Crystal	Case	Functional	Remark	Log10 of the forward rate constant in s⁻¹ (200 °C)	Log10 of the forward rate constant in s⁻¹ (300 °C)	Log10 of the forward rate constant in s⁻¹ (400 °C)
reaction Ir(cod)(Cp)* → Ir(Cp)* + cod* on Ir(111) precovered with 5.6 CO per nm²	1.61 nm² cell, cod: 1,5-cyclooctadiene	harmonic transition-state theory on RPBE//rev-vdW-DF2	the barrier may be too high, as the path starts above the reactants' lowest state; DFT didn't follow the whole path; may be too fast, as any rise to the separated fragments isn't counted; the reactant is unbound in this method, so this means little	-17.8	-12.4	-8.6